First-principles data

## a (10-14) grain boundary in Ru, second form, with S for its roomy atom
LDA (SIESTA, unrelaxed, minimal basis) results
specific resistance: 0.4753 fΩ m²

## Cu Σ27(115) with a vacancy V_Cu at the loose GB site
r2SCAN (CP2K, on a learned potential's structure) results
specific resistance: 0.4099 fΩ m²

## a (11-23) grain boundary in Ru
r2SCAN (our DFT code, on a learned potential's structure) results
specific resistance: 0.6202 fΩ m²

## C-doped Cu Σ5(310) GB (interstitial site 1)
LDA (SIESTA, unrelaxed, minimal basis) results
specific resistance: 0.621 fΩ m²

## Σ11(113) GB in Ir with interstitial Si at site 1
LDA (SIESTA, on a learned potential's structure, single-ζ) results
specific resistance: 0.7127 fΩ m²

## Cu Σ11(113) GB with S segregated to interstitial site 1 in a 2× supercell
LDA (SIESTA, on a learned potential's structure, single-ζ) results
specific resistance: 0.9219 fΩ m²

## a Σ5(310) grain boundary in Mo with S in hole 1
LDA (CP2K, on a learned potential's structure) results
specific resistance: 1.300 fΩ m²

## a Σ3(111) grain boundary in Mo with C in hole 1
r2SCAN (our DFT code, on a learned potential's structure, lead ang: 30, transmission mesh ang: 180) results
specific resistance: 1.154 fΩ m²

## Mo Σ11(332) GB with a loose-site vacancy
LDA (CP2K, unrelaxed, minimal basis) results
specific resistance: 0.598 fΩ m²

## Rh Σ9(114) grain boundary
r2SCAN (our DFT code, on a learned potential's structure) results
specific resistance: 0.4178 fΩ m²

## W Σ13(510) GB with interstitial H (site 1) and substitutional S (expanded site)
r2SCAN (our DFT code, on a learned potential's structure) results
specific resistance: 1.460 fΩ m²

## Σ3(111) GB in pure Co
r2SCAN (our DFT code, on a learned potential's structure) results
specific resistance: 0.224 fΩ m²

## Σ3(112) boundary in tungsten, modeled in a 2-fold cell, with interstitial F in void 1, interstitial H in void 3 and S substituting for W at the roomy site
LDA (CP2K, on a learned potential's structure) results
specific resistance: 1.668 fΩ m²

## a Σ9(221) grain boundary in Cu with O in hole 1
LDA (SIESTA, on a learned potential's structure, single-ζ) results
specific resistance: 0.8304 fΩ m²

## O-doped Ru (10-15) GB (model 2, dopants at interstitial site 3 and at both the open and tight substitutional sites)
LDA (CP2K, unrelaxed, minimal basis) results
specific resistance: 0.6191 fΩ m²

## (10-15) ruthenium grain boundary with fluorine atoms occupying interstices 1 and 2
LDA (SIESTA, on a learned potential's structure, single-ζ) results
specific resistance: 0.9129 fΩ m²

## Σ = 9 (221) CSL boundary in copper containing an interstitial O atom at site 1 and S in place of the tightly packed host atom (cell enlarged 2-fold)
LDA (SIESTA, on a learned potential's structure, single-ζ) results
specific resistance: 0.8297 fΩ m²

## C-decorated (10-11) grain boundary of Ru (interstitial site no. 1)
LDA (CP2K, unrelaxed, minimal basis) results
specific resistance: 0.4921 fΩ m²

## a Σ5(310) grain boundary in Cu with C in hole 2 and S for its roomy atom
LDA (SIESTA, on a learned potential's structure, single-ζ) results
specific resistance: 0.9588 fΩ m²

## Σ11(113) GB in Mo with interstitial O at site 1
LDA (CP2K, unrelaxed, basis: double-ζ polarised) results
specific resistance: 0.985 fΩ m²

## Ir Σ3(111) grain boundary with P substituted at the loose site
LDA (CP2K, on a learned potential's structure) results
specific resistance: 1.222 fΩ m²

## W Σ13(510) GB with interstitial P (site 1) and substitutional Si (expanded site)
r2SCAN (our DFT code, on a learned potential's structure) results
specific resistance: 1.565 fΩ m²

## Σ3(111) grain boundary of tungsten with solute H in interstice 1
LDA (CP2K, on a learned potential's structure) results
specific resistance: 1.590 fΩ m²

## Cl-doped W Σ5(310) GB (interstitial site 1)
r2SCAN (our DFT code, on a learned potential's structure) results
specific resistance: 1.873 fΩ m²

## a Σ5(310) grain boundary in Mo with O in hole 1 and C in hole 3 and C for its tight atom
LDA (SIESTA, unrelaxed, minimal basis) results
specific resistance: 0.9091 fΩ m²

## (11-21) GB in Ru with O and S interstitials at sites 1 and 2 respectively
r2SCAN (CP2K, on a learned potential's structure) results
specific resistance: 1.149 fΩ m²